Calculated properties

Formula	Symmetry	System	Functional	Remark	Surface energy per unit area [J m-2]
TaNiAs(100)	Pnma	no spin	r2SCAN	-	1.6
BaGd12Cu3O23F(101)	P1	-	r2SCAN	may be polar	1.0